Calculated properties

crystal	space group	system	theory	remark	result
ordered Mg$_{0.5}$Zn$_{0.5}$Se	No. 33	-	HSE06 hybrid DFT	-	calculated band gap 3.03 eV
CoZn$_{2}$Si	No. 4	-	r2SCAN meta-GGA	the magnetic order is undecided	magnetization M 0.10 Bohr magnetons per atom
Li10Rh2H7	P3m1	-	r2SCAN meta-GGA	-	cell volume per atom 9.3 Å³ per atom
Mn$_{7}$Os$_{2}$Ir$_{2}$Ga	No. 119	-	SCAN	-	cell volume per atom 13.3 Å³ per atom
In$_{2}$AlO$_{4}$	No. 194	-	r2SCAN meta-GGA	-	cell volume per atom 11.9 Å³ per atom
MgVO$_{2}$	No. 141	-	r2SCANh	-	site magnetic moment (max.) 2.18 μ_B; volume magnetization μ$_{0M}$ 0.00 T; energy of the lowest non-ferromagnetic order relative to the ferromagnetic state -249 meV per magnetic atom
YCoMnF$_{7}$	No. 9	-	r2SCAN+U	-	site magnetic moment (max.) 4.24 μ_B; volume magnetization μ$_{0M}$ 0.00 T; energy of the lowest non-ferromagnetic order relative to the ferromagnetic state -11 meV per magnetic atom
Bi$_{2}$Mg$_{8}$Te$_{5}$	No. 5	light: 520, lifetime: 1, gap: HSE06, bands: semilocal	HSE06, with r2SCAN's spin-orbit correction	-	calculated band-gap energy (E$_{g}$) in the PV cell 1.89 eV
LiNbN$_{2}$	No. 166	type: chalcopyrite	SCAN	-	E$_{rel}$ (chalcopyrite) 46 meV per atom
YRhOsS5	P2	no spin	r2SCAN+rVV10	-	cell volume per atom 17.9 Å³ per atom
(001) Th$_{3}$AuAsSe surface	No. 44	-	r2SCAN+rVV10	-	surface energy 1.36 J/m²
YMgFe$_{2}$	No. 129	-	r2SCAN meta-GGA	-	formation energy from the elements -0.03 eV per atom
CoIBr	No. 24	-	r2SCAN+rVV10	-	shear modulus of elasticity 8 GPa; Young's modulus 21 GPa
(012) NaFe$_{2}$SbO$_{6}$ surface	No. 57	-	r2SCAN+U	-	surface energy 1.14 J/m²
Ca$_{4}$Mg$_{3}$H$_{14}$	No. 189	-	HSE06 hybrid DFT	-	calculated band gap 4.21 eV
ordered Sc$_{0.75}$In$_{0.25}$N	No. 194	-	r2SCAN meta-GGA	-	cell volume per atom 11.7 Å³ per atom